Calculated properties

formula & system & functional & remark & result \\
\hline
free-standing ($\bar{1}$11) slab of monoclinic (P21/c) Hf$_{0.5}$Zr$_{0.5}$O$_{2}$ with 6 cation layers & Hf and Zr in alternate planes, bare, doped with 1 La for Hf and 1 F for O per 44 Å² cell, dopants in the outermost cation layer & LDA on r2SCAN+rVV10 geometries & not checked against measurements & La substitution energy, hexagonal La$_{2}$O$_{3}$ and HF consumed and monoclinic HfO$_{2}$ and H$_{2}$O produced -2.479 eV per La; vacuum-level step change ΔΔE_vac (doped minus undoped, dopant side minus opposite side) -0.86 eV \\
free-standing ($\bar{1}$11) slab of monoclinic (P21/c) HfO$_{2}$ with 6 cation layers & with 2 H2O taken up on each face, doped with 1 La for Hf and 1 interstitial H per 44 Å² cell, dopants in the middle layers & one-shot HSE06 on r2SCAN+rVV10 orbitals and geometries & not checked against measurements & solution energy with chemical potentials set by H$_{2}$O, hexagonal La$_{2}$O$_{3}$ and monoclinic HfO$_{2}$ 1.165 eV per La \\